DFT results

Formula; Symmetry; System; Theory; Computed minimum direct energy gap [eV]; Strain energy per atom [meV per atom]; Applied uniaxial stress (σ > 0 for tension) [GPa]
monoclinic Y2C3N6; C2/m; -1% strain applied along the [010] axis; hybrid DFT (HSE06); 3.812; 0.498; -1.102